HSE06 run on Ca-Ir-Sn compound CaIrSn [P-62m], (10-10) surface plane, 6.2 Å thick layer (remark: doubtful) finished: work function = 3.13 eV
r²SCAN run on Pt-Au-Ag-Zn compound PtAuAgZn [P4mm], (110) surface plane, 6.1 Å thick layer finished: work function = 4.82 eV
HSE06 run on SrMnSi (strontium manganese silicide), thin (100)-oriented layer, around 10 Å in thickness, indices relative to the ordered structure's axes, outermost Sr exchanged for La (remark: doubtful) finished: work function = 2.97 eV
r²SCAN run on Zr4BTe4 [C2/m], (010) surface, 3.7 Å film finished: work function = 4.05 eV
BEEF-vdW run on Sc-Pd compound Sc3Pd7 [C2/m], (100) surface plane, 14.1 Å thick layer finished: work function = 3.84 eV
HSE06 run on Mg-Sc-Zn compound Mg4ScZn5 [P4/mmm], (101) surface plane, 12.8 Å thick layer finished: work function = 3.83 eV
LDA run on Y2Hf2N3 [C2/m], (001) surface, 16.4 Å film finished: work function = 3.22 eV
r²SCAN+SOC run on LaYGa2Al2 [P-3m1], (11-20) surface, 8.6 Å film finished: work function = 3.98 eV
PBEsol run on La2Cu2O5 (lanthanum copper oxide) [Pbam], (010) surface plane, 15.6 Å thick layer finished: work function = 4.23 eV
HSE06 run on Fe-Co-Pt-Ni compound Fe2Co2PtNi [P-3m1], (11-20) surface plane, 8.1 Å thick layer finished: work function = 4.73 eV
EV93 run on Mn2AlO6, (10-10) film, about 8 Å thick (on the ordered crystal's own axes), with Fe for the outermost Mn finished: work function = 5.89 eV
HSE06 run on Pd-Al-Sn compound Pd6AlSn2 [P-62m], (10-10) surface plane, 12.1 Å thick layer finished: work function = 4.62 eV
r²SCAN run on Hf2Ru6C [Fm-3m], (111) surface, 9.1 Å film finished: work function = 4.73 eV
HSE06 run on V-Cr compound V5Cr [P63/mmc], (10-10) surface plane, 4.3 Å thick layer finished: work function = 4.11 eV
r²SCAN run on ZrTi2In5 [I4/mmm], (100) surface, 4.3 Å film finished: work function = 4.03 eV
r²SCAN+SOC run on Rh-Pd compound Rh2Pd [I4/mmm], (100) surface plane, 4.0 Å thick layer finished: work function = 4.48 eV